r²SCAN run on Mg2LaPt2 in P4/mmm, neutral Pt-on-La antisite, 30-atom cell finished: mean radial displacement of the defect's first coordination shell (positive outward) = -0.011 angstrom, greatest distance moved by any host atom = 0.148 angstrom
HSE06 run on Ta3W4Cr in P4/mmm, (110) face, d_slab = 8.9 Å (remark: doubtful: it includes the strain energy of another functional's geometry) finished: surface energy γ = 3.22 J/m²
PBEsol run on V2MoCr in Fm-3m, neutral V vacancy, 32-atom cell, from the pure elements finished: ΔEf = 3.70 eV
r2SCAN+SOC run on L10 TaIr, (110) face, d_slab = 10.1 Å finished: N(E) within ~0.2 eV of EF = 1.038 states/eV per atom
PBEsol run on MgZrTiO5 in Cm, neutral vacant titanium site (site 2 of 2), 48 atoms per supercell finished: net μ_spin per cell = 2 μ_B, largest atomic spin magnetic moment = 0.580 μ_B
TM run on SnBiSe3 in P2_1/m, (010) face, d_slab = 8.1 Å finished: EA = 4.01 eV
rVV10 run on CdSn3O4 in P21/m, N substituting for O (site 1 of 4), 1 in 16 finished: energy of substitution = 3.93 eV
rev-vdW-DF2 run on Sb4Se3 in R-3m, neutral H interstitial, 28-atom cell finished: calculated gap between the highest occupied and lowest unoccupied levels = 0.000 eV